With GGA-PBEsol, we obtain for Pt3SnP (space group P4mm) a net spin moment of 0.0 μB per atom.

With r²SCAN, we obtain for tetragonal MoPd₃Cu₂H (space group P4/mmm) a net spin moment of 0.0 μB per atom.

Calculations on trigonal K₂GeF₆ with r2SCAN+rVV10 yield a net spin moment of 0.0 μB per atom.

Calculations on Li8ZrO6 (space group R-3) with r²SCAN yield a net spin moment of 0.0 μB per atom.

Calculations on trigonal Hf₂Zr₂C₃Cl₂ (space group P3̄m1) with r2SCAN+rVV10 yield a net spin moment of 0.0 μB per atom.

Calculations on orthorhombic Al₃PS₃ (space group Pmm2) with HSE yield a net spin moment of 0.0 μB per atom.

With r²SCAN, we obtain for orthorhombic LuZn₃ (space group Pnma) a net spin moment of 0.0 μB per atom.

With HSE, we obtain for cubic SrGa₂O₄ (space group Fd3̄m) a net spin moment of 0.0 μB per atom.

With r²SCAN, we obtain for tetragonal Cu₄PS (space group P4/mmm) a net spin moment of 0.0 μB per atom.

With optB86b-vdW, we obtain for rhombohedral Bi₂TeBr (space group R3̄m) a net spin moment of 0.0 μB per atom.

Calculations on trigonal BaSb₂O₆ (space group P3̄1m) with r²SCAN yield a net spin moment of 0.0 μB per atom.

Calculations on tetragonal Hf₂In₅ (space group P4/mbm) with r2SCAN+rVV10 yield a net spin moment of 0.0 μB per atom.

With r2SCAN+rVV10, we obtain for Cd5Te4Cl2 (space group C2) a net spin moment of 0.0 μB per atom.

Calculations on NaCdSb (space group Pnma) with r2SCAN+rVV10 yield a net spin moment of 0.0 μB per atom.

Calculations on hexagonal ScWC₂ (space group P6₃/mmc) with GGA-PBEsol yield a net spin moment of 0.0 μB per atom.

With GGA-PBEsol, we obtain for Cu3InS4 (space group P-4m2) a net spin moment of 0.0 μB per atom.